Pd₅Al₆ (C2/m) by r2SCAN+rVV10 (remark: doubtful: it includes the strain energy of another functional's geometry) => ΔHf -0.83 eV/atom
MgZnSi₂Sb₂As₂ (C2) by HSE => ΔHf -0.17 eV/atom
SrCaMgAsSb (Cmc21) by GGA-PBEsol => ΔHf -1.02 eV/atom
RhAu₈ (I4/mmm) by PET-OMat-S (machine-learned potential) => ΔHf 0.04 eV/atom
KAgReBr₅Cl (P1) by r²SCAN => ΔHf -0.94 eV/atom
SrZn₃ (R3̄m) by HSE (remark: doubtful: it includes the strain energy of another functional's geometry) => ΔHf -0.19 eV/atom
Hf₅ZrRuS (P1) by r²SCAN => ΔHf -0.47 eV/atom
AuBiTe (P213) by HSE (remark: doubtful: it includes the strain energy of another functional's geometry) => ΔHf -0.07 eV/atom